Crystal  System  Functional  Remark  Minimum Hf–O bond length [Å]  Maximum Hf–O bond length [Å]  Hafnium–nitrogen bond distance to the adsorbate [Å]
hydroxylated m-HfO$_2$($\bar{1}$11) slab with 2.3 singly coordinated and 2.3 bridge-bonded OH groups per nm² of surface  surface Hf atom (bonded to 6 O, and to N of the adsorbate; 1.5 Å below the adsorbate-free surface's top heavy atom) beside the adsorbed product of the step O-H* + SiH2(NEt2)2 → O-SiH2(NEt2)* + HNEt2, at a coverage of 0.76/nm²  r2SCAN+rVV10  the product may have lower forms  2.07  2.21  2.62